First-principles data

Al₂InBeAsSe₄ (space group P1), N_Se center by r²SCAN, against HSE06's band edges => defect's acceptor level, above the valence-band top 0.56 eV, defect's deepest level, from the nearer band edge 0.56 eV
RuLaSi (space group P4/nmm) by r2SCAN meta-GGA => density 6.86 g/cm³, energy above competing phases -32 meV/atom, cohesive energy 5.81 eV/atom, states at Fermi level 0.73 per eV per atom
VLiO₃ (space group Pbcn) by r²SCAN+U => net moment 0.00 μB per atom
NbAl₆CuBa₁₆Sb₈S₄₀ (space group Cm) by HSEsol => calculated band gap with spin-orbit coupling 1.50 eV, density 4.19 g/cm³, energy above competing phases 22 meV/atom
YbSr₆Ba₂S₉ (space group P-31m) by HSE06 hybrid DFT => calculated band gap with spin-orbit coupling 0.94 eV
Nb₈Ba₅TlKO₂₆ (space group C2/m) by r2SCAN meta-GGA => volume 15.6 Å³ per atom
Ta₂HfC₂ (space group R-3m) by r2SCAN meta-GGA => density 14.13 g/cm³, energy above competing phases -4 meV/atom, cohesive energy 8.36 eV/atom, states at Fermi level 0.18 per eV per atom
Ca₃Ba₂Si₂N₆ (space group C2/c) by r2SCAN meta-GGA => bulk modulus 95 GPa
Al₁₉Pt₈Y₃ (space group P6₃/mmc) by r2SCAN meta-GGA => volume 17.3 Å³ per atom
Ag₂BaTe₂ (space group Pnma) by HSE06+D3 => net moment 0.00 μB per atom
Ir₂Os₂Mo (space group R-3m) by DFT-LDA => density 20.38 g/cm³, states at Fermi level 0.82 per eV per atom
SiAsS (space group P2/m), (001) surface by HSE06, as a correction to r²SCAN+rVV10 => ionisation energy by HSE06 5.39 eV, electron affinity by HSE06 3.98 eV
Ga₂ZnCu₃Ni₈Ge₅ (space group Amm2) by r2SCAN meta-GGA => bulk modulus 156 GPa
SnCaF₆ (space group P4₂/m), (102) surface by band alignment (HSE06, as a correction to r²SCAN+rVV10) => limiting barrier from CdTe by HSE06 -0.08 eV, barrier for holes from CdTe by HSE06 at the most stable face 5.73 eV, barrier for electrons from CdTe by HSE06 at the most stable face -0.08 eV
TcZnO₃F₃ (space group Pmn2₁) by r2SCAN meta-GGA => density 3.86 g/cm³, energy above competing phases 25 meV/atom, cohesive energy 4.30 eV/atom
BaAg2SiS4 (space group I-42m) by r2SCAN meta-GGA => energy of formation -1.07 eV per atom
Sc₃KO₅ (space group Cmcm) by r²SCAN+rVV10 => bulk modulus 134 GPa
ZrSn2 (space group Cmcm) by HSE06 hybrid DFT => net moment 0.00 μB per atom
TlFeCO₆Se (space group R-3) by r²SCAN+U+rVV10 => energy of formation -1.28 eV per atom
MgRb₄O₃ (space group P-1) by HSE06 hybrid DFT => calculated band gap 3.58 eV
BiSrO₂Cl (space group Cmcm), Hᵢ center by the study of a defect in DD-RSH-CAM (with r²SCAN+rVV10's lattice and size correction) => interstitial hydrogen's donor level below the conduction-band bottom, by DD-RSH-CAM 1.67 eV, defect's acceptor level by DD-RSH-CAM, above the valence-band top 3.94 eV, defect's deepest level by DD-RSH-CAM, from the nearer band edge 1.67 eV, formation energy of interstitial H⁺ at the valence-band top, from H2 gas, by DD-RSH-CAM -1.91 eV
KPt (space group Pm-3m) by r2SCAN meta-GGA => calculated band gap 0.00 eV
TiCu₂Te₄ (space group P-3m1) by r²SCAN+D4 => mean surface energy of the equilibrium shape 0.30 J/m², share of the equilibrium shape on its main form of face 53 %, flatness of the equilibrium shape 3.24, elongation of the equilibrium shape 1, sphericity of the equilibrium shape 0.74, formation energy of a 5 nm particle -0.309 eV per atom
β-NaFeO2-type ZnGeN₂ by r²SCAN+U, scaled to measurement => energy of Mn²⁺'s emission from r2SCAN+U 2.20 eV
GaCo₃Zr₂ (space group P6₃/mmc), (10-11) surface, no spin by GGA-PBEsol => surface energy 2.29 J/m²
Hf₁₅Y₁₂N₂₈ (space group R-3) by r2SCAN meta-GGA => bulk modulus 219 GPa
Zn₉B₂N₈ (space group P2₁3) by r2SCAN meta-GGA => energy above competing phases 196 meV/atom
Tl₃CsF₄ (space group P4/nmm) by r²SCAN+rVV10 => density 7.69 g/cm³, energy above competing phases 48 meV/atom, cohesive energy 3.52 eV/atom
Ag₂SiS₃ (space group Cc) by r²SCAN+rVV10 => energy of formation -0.46 eV per atom
Nb₂InCS₂ (space group R-3m) by r2SCAN meta-GGA => calculated band gap 0.00 eV
Mo₁₆RuMg₇O₅₆ (space group P1) by HSE06 hybrid DFT => calculated band gap with spin-orbit coupling 1.29 eV, density 3.50 g/cm³, energy above competing phases 53 meV/atom
half-Heusler MgLiSb by r2SCAN meta-GGA => energy of formation -0.70 eV per atom